Calculated properties

PBEsol ΔSCF on r2SCAN+rVV10 geometries predicts that a surface Mo atom (bonded to 10 Mo, and to Cl of the adsorbate; level with the adsorbate-free surface's top heavy atom; one of 8 alike) beside reacted MoOCl4 (split into ClMoO (on Mo) and 3 × Cl (on Mo)) on bare Mo(110) slab (coverage 0.89 per nm²) (remark: its lab check passed, but had no case like this; other products may be lower) has a core-level Mo 3d5/2 binding energy (from the Fermi level, calibrated to one measured line) of 227.72 eV and a core-level Mo 3d5/2 binding-energy shift (relative to the substrate's own line) of -0.17 eV.